DFT results

Task: estimate the HSE06 ΔSCF on r²SCAN+rVV10 geometries result for a Si atom (in C3H11HfO3Si; bonded to O and 3 C) of the adsorbed product of the step Hf-O-H* + SiMe3(NMe2) → Hf-O-SiMe3* + HNMe2 (earlier: HfCl4 binds at O-H and loses Cl as HCl, then H2O replaces the grafted group's Cl with OH, releasing HCl (three times)) on α-cristobalite SiO2(101) with 4.9 single silanols per nm² (coverage 0.61 per nm²) (remark: not checked against measurements; the product may have lower forms).
Answer: Si 2p3/2 core-level shift (CLS) referenced to Si with one N and 3 C neighbors in the free SiMe3(NMe2) molecule 0.27 eV

Task: estimate the r²SCAN ΔSCF on r²SCAN+rVV10 geometries result for a Si atom (in Cl2HSi; bonded to H and 2 Cl, and to Si of the surface) of reacted SiHCl3 (split into Cl2HSi (on Ni and Si) and Cl (on Si)) on pristine (010) facet of Pnma NiSi (smallest lattice constant b) (coverage = 0.89/nm2) (remark: not checked against measurements; the thin slab distorts; the surface is metastable, as it has a lower form; other products may be lower).
Answer: Si 2p3/2 CLS after adding the surface's pre-adsorption work function (ref. Si bonded to H and 3 Cl in SiHCl3 gas) -3.41 eV, initial-state part of the Si 2p3/2 shift (relative to Si bonded to H and 3 Cl in gaseous SiHCl3, after adding the adsorbate-free surface's work function) -0.77 eV and final-state (screening) part of the Si 2p3/2 shift (relative to Si bonded to H and 3 Cl in gaseous SiHCl3, after adding the adsorbate-free surface's work function) -2.64 eV

Task: estimate the PBEsol ΔSCF on r²SCAN+rVV10 geometries result for a Si atom (in C3H9Si; bonded to 3 C, and to 3 Mo of the surface) of the adsorbed product of the step SiMe3(NMe2) → SiMe3* + NMe2* on bare Mo(110) (coverage 0.89 per nm²) (remark: not checked against measurements; the product may have lower forms).
Answer: core-level Si 2p3/2 binding-energy shift (relative to Si bonded to N and 3 C in gaseous SiMe3(NMe2), after adding the adsorbate-free surface's work function) -1.20 eV

Task: estimate the r²SCAN ΔSCF on r²SCAN+rVV10 geometries result for a Si atom (in SiH3; bonded to 3 H, and to Co and Si of the surface) of reacted SiH3Cl (split into SiH3 (on Co and Si) and Cl (on Co and Si)) on clean CoSi2(111) with the surface stacking sequence Si/Co/Si (coverage = 0.91/nm2) (remark: not checked against measurements; other products may be lower).
Answer: shift in Si 2p3/2 binding energy from that of Si bonded to 3 H and Cl in SiH3Cl vapor, after adding the surface's pre-adsorption work function -2.83 eV, initial-state part of the Si 2p3/2 shift (relative to Si bonded to 3 H and Cl in gaseous SiH3Cl, after adding the adsorbate-free surface's work function) 0.50 eV and final-state (screening) part of the Si 2p3/2 shift (relative to Si bonded to 3 H and Cl in gaseous SiH3Cl, after adding the adsorbate-free surface's work function) -3.33 eV

Q: What does RPBE ΔSCF on r²SCAN+rVV10 geometries give for a Si atom (in ClSi; bonded to Cl, and to 4 W of the surface) of reacted SiCl4 (split into ClSi (on W) and 3 × Cl (on W)) on pristine tungsten (110) substrate (coverage = 0.88/nm2) (remark: not checked against measurements; other products may be lower)?
A: The Si 2p3/2 binding energy shift relative to Si bonded to 4 Cl in gas-phase SiCl4, with the work function of the adsorbate-free surface added is -5.84 eV.

Task: estimate the r²SCAN ΔSCF on r²SCAN+rVV10 geometries result for a Si atom (in Cl3Si; bonded to 3 Cl, and to Si of the surface) of the adsorbed product of the step Si-H* + SiCl4 → Si-SiCl3* + HCl on H/Si(100)-(2×1) (1 ML, one H per dimer atom) (coverage = 0.85/nm2) (remark: not checked against measurements; the product may have lower forms).
Answer: Si 2p3/2 CLS relative to Si coordinated to 4 Cl in an isolated SiCl4 molecule -3.19 eV, initial-state contribution to the Si 2p3/2 core-level shift relative to Si bonded to 4 Cl in gas-phase SiCl4 -1.17 eV and final-state effect on the Si 2p3/2 core-electron binding energy shift from Si bonded to 4 Cl in gaseous SiCl4 -2.02 eV

Task: estimate the PBEsol ΔSCF on r²SCAN+rVV10 geometries result for a Si atom (bonded to H and 3 N) of intact adsorbed SiH(NMe2)3 on clean α-Al2O3(0001) surface (coverage = 0.73/nm2) (remark: not checked against measurements).
Answer: core-level Si 2p3/2 binding-energy shift (relative to Si bonded to H and 3 N in gaseous SiH(NMe2)3) 1.78 eV

Q: What does PBEsol ΔSCF on r²SCAN+rVV10 geometries give for a Si atom (in ClSi; bonded to Cl, and to 3 Ru of the surface) of reacted SiCl2 (split into ClSi (on Ru) and Cl (on Ru)) on bare Ru(0001) (coverage 0.99 per nm²) (remark: not checked against measurements; other products may be lower)?
A: The Si 2p3/2 binding energy shift relative to Si bonded to 2 Cl in gas-phase SiCl2, with the work function of the adsorbate-free surface added is -4.54 eV.

Q: What does PBEsol ΔSCF on r²SCAN+rVV10 geometries give for a Si atom (in H2ISi; bonded to 2 H and I, and to 3 Cu of the surface) of reacted SiH2I2 (split into H2ISi (on Cu) and I (on Cu)) on pristine copper (111) substrate (coverage = 1.14/nm2) (remark: not checked against measurements; other products may be lower)?
A: The Si 2p3/2 core-level shift (CLS) referenced to Si with 2 H and 2 I neighbors in the free SiH2I2 molecule, with the adsorbate-free substrate's work function added is -3.06 eV.

Task: estimate the r²SCAN ΔSCF on r²SCAN+rVV10 geometries result for a Si atom (in C3H9Si; bonded to 3 C, and to N of the surface) of reacted SiMe3(NMe2) (split into C3H9Si (on N) and C2H6N (on Ta)) on clean c-TaN(100) with a distorted structure (coverage = 0.65/nm2) (remark: not checked against measurements; the thin slab distorts; the surface is metastable, as it has a lower form; the slab is probably too thin, so it may be 0.4 eV off; other products may be lower).
Answer: core-level Si 2p3/2 binding-energy shift (relative to Si bonded to N and 3 C in gaseous SiMe3(NMe2), after adding the adsorbate-free surface's work function) -1.13 eV, initial-state part of the Si 2p3/2 shift (relative to Si bonded to N and 3 C in gaseous SiMe3(NMe2), after adding the adsorbate-free surface's work function) 0.94 eV and final-state (screening) part of the Si 2p3/2 shift (relative to Si bonded to N and 3 C in gaseous SiMe3(NMe2), after adding the adsorbate-free surface's work function) -2.07 eV

Task: estimate the r²SCAN ΔSCF on r²SCAN+rVV10 geometries result for a Si atom (in C3H9Si; bonded to 3 C, and to N of the surface) of reacted SiMe3Cl (split into C3H9Si (on N and Ti) and Cl (on Ti)) on bare TiN(100) (coverage 0.86 per nm²) (remark: not checked against measurements; other products may be lower).
Answer: Si 2p3/2 core-level shift relative to Si bonded to 3 C and Cl in gas-phase SiMe3Cl (adsorbate-free surface's work function added) -2.58 eV, initial-state part of the Si 2p3/2 shift (relative to Si bonded to 3 C and Cl in gaseous SiMe3Cl, after adding the adsorbate-free surface's work function) -0.45 eV and final-state (screening) part of the Si 2p3/2 shift (relative to Si bonded to 3 C and Cl in gaseous SiMe3Cl, after adding the adsorbate-free surface's work function) -2.13 eV

Task: estimate the PBEsol ΔSCF on r²SCAN+rVV10 geometries result for a Si atom (bonded to N and 3 C) of intact adsorbed SiMe3(NMe2) on pristine aluminum (111) substrate (coverage = 0.91/nm2) (remark: not checked against measurements; the hole is probably overscreened in this small cell).
Answer: core-level Si 2p3/2 binding-energy shift (relative to Si bonded to N and 3 C in gaseous SiMe3(NMe2), after adding the adsorbate-free surface's work function) 0.08 eV

Q: What does r²SCAN ΔSCF on r²SCAN+rVV10 geometries give for a Si atom (in SiH3; bonded to 3 H, and to 2 Si and 2 Ti of the surface) of reacted Si2H6 (split into 2 × SiH3 (on Si and Ti)) on bare (001) surface of C54-TiSi2 (coverage = 0.64/nm2) (remark: not checked against measurements; the thin slab distorts; the surface is metastable, as it has a lower form; other products may be lower)?
A: The chemical shift of the silicon 2p3/2 binding energy relative to Si with 3 H and one Si as neighbours in Si2H6 vapour after adding the work function of the surface without adsorbate is -2.65 eV, the initial-state (IS) contribution to the Si 2p3/2 core-electron binding energy (CEBE) shift from Si coordinated by 3 H and one Si in gaseous Si2H6, corrected by adding the adsorbate-free substrate's work function is 0.50 eV and the screening contribution to the Si 2p3/2 binding energy shift with respect to Si bound to 3 H and Si in gaseous Si2H6 (adsorbate-free surface work function added) is -3.15 eV.

Q: What does r²SCAN ΔSCF on r²SCAN+rVV10 geometries give for a Si atom (in C3H9Si; bonded to 3 C, and to Ge of the surface) of reacted SiMe3Cl (split into C3H9Si (on Ge) and Cl (on Si)) on bare Si0.5Ge0.5(100), with buckled dimers (p(2×2)) (coverage 0.82 per nm²) (remark: not checked against measurements; one random arrangement of the alloy; other products may be lower)?
A: The Si 2p3/2 CLS (ref.: Si bonded to 3 C and 1 Cl in gas-phase TMSCl) is -2.14 eV, the initial-state part of the Si 2p3/2 shift (relative to Si bonded to 3 C and Cl in gaseous SiMe3Cl) is -0.01 eV and the final-state (screening) part of the Si 2p3/2 shift (relative to Si bonded to 3 C and Cl in gaseous SiMe3Cl) is -2.13 eV.

Q: What does PBEsol ΔSCF on r²SCAN+rVV10 geometries give for a Si atom (in C3H9Si; bonded to 3 C, and to O of the surface) of reacted SiMe3Cl (split into C3H9Si (on O) and Cl (on Zr)) on clean monoclinic ZrO2(-111) slab (coverage = 0.75/nm2) (remark: not checked against measurements; other products may be lower)?
A: The Si 2p3/2 CLS (ref.: Si bonded to 3 C and 1 Cl in gas-phase TMSCl) is -1.07 eV.

Task: estimate the PBEsol ΔSCF on r²SCAN+rVV10 geometries result for a Si atom (in SiH2; bonded to 2 H, and to 2 O of the surface) of reacted SiH2I2 (split into SiH2 (on O), I (on Zn) and I (on In)) on a-InGaZnO4 with OH coverage of 6.9 nm⁻² (coverage = 0.86/nm2) (remark: not checked against measurements; one small patch, and a learned potential made the glass; the surface is metastable, as it has a lower form; other products may be lower).
Answer: Si 2p3/2 core-level shift relative to Si bonded to 2 H and 2 I in gas-phase SiH2I2 -2.21 eV

Q: What does HSE06 ΔSCF on r²SCAN+rVV10 geometries give for a Si atom (in ClH3NSi; bonded to H, N and Cl, and to N of the surface) of the adsorbed product of the step N-SiHCl2* + NH3 → N-SiHCl(NH2)* + HCl (earlier: SiHCl3 binds at N-H and loses Cl as HCl) on β-Si3N4(0001) slab terminated by 6.0 NH2 and 6.0 NH per square nanometer of surface (coverage = 0.67/nm2) (remark: not checked against measurements; the product may have lower forms)?
A: The Si 2p3/2 CLS (ref. Si bonded to H and 3 Cl in SiHCl3 gas) is -3.46 eV.

Task: estimate the r²SCAN ΔSCF on r²SCAN+rVV10 geometries result for a Si atom (in C3H7Cl2Si; bonded to C and 2 Cl, and to O of the surface) of reacted Si(nPr)Cl3 (split into C3H7Cl2Si (on Hf and O) and Cl (on Hf)) on hydroxylated (-111) surface of monoclinic HfO2 with 2.3 terminal and 2.3 bridging OH groups per nm² (coverage = 0.76/nm2) (remark: not checked against measurements; other products may be lower).
Answer: core-level Si 2p3/2 binding-energy shift (relative to Si bonded to C and 3 Cl in gaseous Si(nPr)Cl3) -1.56 eV, initial-state part of the Si 2p3/2 shift (relative to Si bonded to C and 3 Cl in gaseous Si(nPr)Cl3) -0.61 eV and final-state (screening) part of the Si 2p3/2 shift (relative to Si bonded to C and 3 Cl in gaseous Si(nPr)Cl3) -0.95 eV

Task: estimate the r²SCAN ΔSCF on r²SCAN+rVV10 geometries result for a Si atom (in SiH; bonded to H, and to 2 Ru of the surface) of reacted SiH2I2 (split into SiH (on Ru), H (on Ru), I (on Ru) and I (on Al and Ru)) on bare RuAl(110) (coverage 1.00 per nm²) (remark: not checked against measurements; other products may be lower).
Answer: Si 2p3/2 core-level shift (CLS) referenced to Si with 2 H and 2 I neighbors in the free SiH2I2 molecule, with the adsorbate-free substrate's work function added -4.01 eV, initial-state Si 2p3/2 binding-energy shift vs. Si bound to 2 H and 2 I in SiH2I2(g), with the adsorbate-free surface's work function added -0.96 eV and final-state (screening) part of the Si 2p3/2 shift (relative to Si bonded to 2 H and 2 I in gaseous SiH2I2, after adding the adsorbate-free surface's work function) -3.05 eV

Task: estimate the RPBE ΔSCF on r²SCAN+rVV10 geometries result for a Si atom (in C4H13NSi2; bonded to N and 3 C) of reacted SiMe3(NHSiMe3) (split into C4H13NSi2 (on Rh) and 2 × CH3 (on Rh)) on pristine rhodium (111) substrate (coverage = 1.01/nm2) (remark: not checked against measurements; other products may be lower; the hole is probably overscreened in this small cell).
Answer: core-level Si 2p3/2 binding-energy shift (relative to Si bonded to N and 3 C in gaseous SiMe3(NHSiMe3), after adding the adsorbate-free surface's work function) 0.06 eV